Calculations on a substitutional arsenic impurity at the silicon site (AsSi) in cubic IrPtSi in F-43m (1 of 8 replaced) with r2SCAN+SOC yield a substitution energy E_sub of 1.70 eV.